Simulation summary

We ran r2SCAN on LaZn2PN4 (No. 121) and found that its basal-plane hole effective mass is 0.93 m₀ and its hole effective mass along the c axis is 0.83 m₀.
We ran r2SCAN+U+rVV10 on CuNpCl5 (No. 15) and found that its net spin moment is 0.43 μB per atom.
When Ba8HfTi7O24 (I4mm) is calculated with r2SCAN, the Ba 5p PDOS per atom integrated over occupied states is 5.9, the VBM-referenced center of mass of the occupied Ba 5p partial DOS is -10.25 eV, the Hf 5d PDOS per atom integrated over occupied states is 1.8, the VBM-referenced center of mass of the occupied Hf 5d partial DOS is -3.18 eV, the Ti 3d PDOS per atom integrated over occupied states is 2.0 and the VBM-referenced center of mass of the occupied Ti 3d partial DOS is -3.00 eV.
We ran r2SCAN+rVV10 on BaAgAuSe2 (No. 67) and found that its distance to the convex hull is 20 meV atom⁻¹, its cohesive energy (E_coh) is 3.93 eV per atom, its D_calc is 7.93 g/cm3 and its energy of formation including the spin-orbit interaction is -0.995 eV per atom.